| Crystal | Space group | Functional | Result |
|---|---|---|---|
| PtCo5Al6 | Cmmm | PET-OMat-S (machine-learned potential) | lowest zone-center optical phonon frequency (negative if imaginary) 115.6 cm⁻¹ |
| BaAuGe3 | I4mm | HSE06 hybrid DFT | DOS within ~0.2 eV of E_F 0.192 states/eV per atom |